Simulation summary

amorphous In-Ga-Zn-O (In:Ga:Zn = 2:1:1), O atom (of those within 4 Å) whose 1s level changes most at an O vacancy (charge +2) by r2SCAN with a full core hole (remark: such values missed their lab check; a learned potential made the glass; some sites aren't minima in HSE06; some sites include a lasting rearrangement of the glass) → site-to-site scatter of the normalized first moment of the O K-edge absorption spectrum (1σ, 34 sites) 0.26 eV, centre of gravity of the oxygen K-edge absorption spectrum in the range 528–548 eV (broadened by 1 eV, calibrated to the experimental ZnO peak), mean for the 4 sites with 2 In and 1 Ga nearest neighbours 538.41 eV, 4-site mean of the normalised first moment M_1/M_0 of the O K-edge XAS for absorbers bonded to 2 In, 1 Ga and 1 Zn (528–548 eV integration window, 1 eV broadening, calibrated against the measured ZnO peak) 538.61 eV, centre of gravity of the oxygen K-edge absorption spectrum in the range 528–548 eV (broadened by 1 eV, calibrated to the experimental ZnO peak), mean for the 3 sites with 2 In and 2 Zn nearest neighbours 538.39 eV, centre of gravity of the oxygen K-edge absorption spectrum in the range 528–548 eV (broadened by 1 eV, calibrated to the experimental ZnO peak), mean for the 3 sites with 3 In and 1 Ga nearest neighbours 538.37 eV, 6-site mean of the normalised first moment M_1/M_0 of the O K-edge XAS for absorbers bonded to 1 In, 1 Ga and 1 Zn (528–548 eV integration window, 1 eV broadening, calibrated against the measured ZnO peak) 538.58 eV